Ca3Sm2UP6 [C2/m] by r²SCAN -> electron effective mass 7.10 electron masses